{"compound": "triclinic Cr5WOs2S8", "space_group": "P1", "method": "MACE-MPA-0 (machine-learned potential)", "Debye temperature from elastic constants [K]": 295.5}
{"compound": "In2GaSb3", "space_group": "C2/m", "method": "r2SCAN meta-GGA", "remark": "doubtful: it relaxed to a cell whose proportions differ from the given one's by over 8%", "Debye temperature from elastic constants [K]": 190.3}
{"compound": "monoclinic La3GaAl4O12", "space_group": "Cm", "method": "MACE-MPA-0+D3(BJ) (machine-learned potential)", "Debye temperature from elastic constants [K]": 458.3}
{"compound": "Sc2Pt2Ga3Al", "space_group": "Cm", "method": "GGA-PBEsol", "Debye temperature from elastic constants [K]": 331.7}
{"compound": "CaLa2Zn", "space_group": "P4mm", "method": "GGA-PBEsol", "Debye temperature from elastic constants [K]": 207.7}
{"compound": "monoclinic Li2CdSiTe3Se", "space_group": "Cm", "method": "r2SCAN meta-GGA", "Debye temperature from elastic constants [K]": 190.2}
{"compound": "tetragonal BeZnSi2As4", "space_group": "I-4", "method": "GGA-PBEsol", "Debye temperature from elastic constants [K]": 409.0}
{"compound": "tetragonal BaMgAsH", "space_group": "P4/nmm", "method": "BEEF-vdW", "Debye temperature from elastic constants [K]": 278.2}
{"compound": "MgLiCuSiSTe3", "space_group": "P1", "method": "r2SCAN meta-GGA", "Debye temperature from elastic constants [K]": 238.6}
{"compound": "orthorhombic LaZnSi", "space_group": "F222", "method": "GGA-PBEsol", "Debye temperature from elastic constants [K]": 372.3}
{"compound": "Ca2PtAu", "space_group": "P21/m", "method": "GGA-PBEsol", "Debye temperature from elastic constants [K]": 203.5}
{"compound": "tetragonal Sc8TeS3", "space_group": "I4mm", "method": "PET-MAD-S 1.6 (machine-learned potential)", "Debye temperature from elastic constants [K]": 347.9}